DFT results

gas-phase ligand-exchange reaction WCl6 + SiH2Cl2 → WHCl5 + SiHCl3 / ωB97M-V//ωB97X-D3(BJ) / Eckart tunneling factor at the highest transition state (100 °C): 1 / Eckart tunneling factor at the highest transition state (200 °C): 1 / Eckart tunneling factor at the highest transition state (300 °C): 1 / Eckart tunneling factor at the highest transition state (400 °C): 1
gaseous InH3(SMe2), name: (dimethyl sulfide)trihydridoindium / ωB97M-V//ωB97X-D3(BJ) / H 1s share of the orbital emptied by vertical ionization: 64 % / In 5p share of the orbital emptied by vertical ionization: 26 % / root-mean-square radius of the orbital emptied by vertical ionization: 1.9 Å